Simulation summary

Task: estimate the DD-RSH-CAM result for substitutional P on the Zn site in zinc-blende ZnSe.
Answer: distance from the P atom to its nearest neighbour, Se (charge 0) 2.38 Å, displacement of the P atom from the lattice site (charge 0) 0.84 Å, distance from the P atom to its nearest neighbour, Zn (charge -1) 2.41 Å, displacement of the P atom from the lattice site (charge -1) 0.89 Å, distance from the P atom to its nearest neighbour, Zn (charge -2) 2.37 Å and displacement of the P atom from the lattice site (charge -2) 1.50 Å

Task: estimate the r2SCAN+rVV10 result for P in an interstitial position in 2H-WSe2.
Answer: distance from the P atom to its nearest neighbour, Se (charge +1) 2.09 Å, distance from the P atom to its nearest neighbour, Se (charge 0) 2.08 Å and distance from the P atom to its nearest neighbour, Se (charge -1) 2.06 Å

Task: estimate the r2SCAN+rVV10 result for P in an interstitial position in 2H-MoSe2 [P63/mmc] (remark: this charge state isn't settled).
Answer: distance from the P atom to its nearest neighbour, Se (charge +1) 2.09 Å